Calculated properties

We ran r2SCAN+rVV10 on Ag(111) deposited on InAs(110), fit 3 (remark: this method failed a lab check: work of separation) and found that its work of separation is 1.16 J/m².

We ran r2SCAN+rVV10 on Rh(111) deposited on ScRh3(111) and found that its work of separation is 4.98 J/m², its shortest distance across is 2.64 Å and its contact potential is 0.829 eV.

We ran r2SCAN+rVV10 on I41/amd Mg2NF(001) on F-43m GaAs(110) and found that its work of separation is 0.469 J/m², its shortest distance across is 1.98 Å and its interface dipole is -1.43 eV.

When Li(100) deposited on LuS(100) is calculated with r2SCAN+rVV10, the work of separation is 0.884 J/m², the shortest distance across is 2.31 Å and the contact potential is 0.652 eV.

When I4/mmm Y2BiO2(001) on Cm InGa3N4(010) [wurtzite (11-20)] is calculated with r2SCAN+rVV10 (remark: this method failed a lab check: work of separation), the work of separation is 2.77 J/m².

We ran r2SCAN+rVV10 on BaSnO3(110) deposited on cubic CdSe(110), fit 2 and found that its work of separation is 1.18 J/m², its shortest distance across is 2.41 Å and its interface dipole is -0.696 eV.

We ran r2SCAN+rVV10 on P4/nmm AcOBr(001) on F-43m InAs(100) and found that its work of separation is 0.488 J/m², its shortest distance across is 3.03 Å and its interface dipole is -0.00771 eV.

When NbPd3(001) deposited on Hf3Al3C5(0001) is calculated with r2SCAN+rVV10, the work of separation is 3.91 J/m², the shortest distance across is 2.46 Å and the contact potential is 1.48 eV.

When SrTiO3(100) deposited on tetragonal HfO2(001) is calculated with r2SCAN+rVV10, the work of separation is 1.72 J/m², the shortest distance across is 1.93 Å and the interface dipole is -0.958 eV.

We ran r2SCAN+rVV10 on RuO2(101) deposited on Ta2AlC(0001) and found that its work of separation is 5.45 J/m², its shortest distance across is 2.00 Å and its contact potential is 0.160 eV.

When ScAl3(111) deposited on Bi2GeTe4(0001) is calculated with r2SCAN+rVV10 (remark: this method failed a lab check: work of separation), the work of separation is 0.642 J/m².

We ran r2SCAN+rVV10 on hexagonal NbN(10-10) deposited on Er(10-10), fit 4 and found that its work of separation is 3.00 J/m², its shortest distance across is 2.17 Å and its contact potential is 2.10 eV.

We ran r2SCAN+rVV10 on Pm-3m TiRu(111) on P21/c Ba2Bi2O5(10-1) (remark: this method failed a lab check: work of separation) and found that its work of separation is 3.28 J/m².

When Rb2PtS2(001) deposited on orthorhombic CsPbBr3(010) is calculated with r2SCAN+rVV10, the work of separation is 0.530 J/m², the shortest distance across is 2.77 Å and the interface dipole is -3.43 eV.

We ran r2SCAN+rVV10 on ZrMo2(110) deposited on Au(111) and found that its work of separation is 3.96 J/m², its shortest distance across is 2.71 Å and its contact potential is -1.29 eV.

We ran r2SCAN+rVV10 on Pm-3m PrMg(100) on Fm-3m PbSe(100) (remark: this method failed a lab check: work of separation) and found that its work of separation is 1.63 J/m².